Formula	Space group	Theory	Theoretical band gap [eV]
rhombohedral InGa$_{6}$N$_{4}$As$_{3}$	R3m, No. 160	optPBE-vdW	0.00